Calculated properties

Calculations on MgCp2 adsorbed on amorphous HfO2 with 6.7 F per nm² (coverage 0.84 per nm², intact) with HSE06-D3//r2SCAN+rVV10 (remark: not checked against measurements; partly dissociated, with a bond stretched by over 18%; one small patch, and a learned potential made the glass; the surface is metastable, as it has a lower form; a bond of the surface opens) yield an E_slab+ads − E_slab − E_ads,free of -1.67 eV.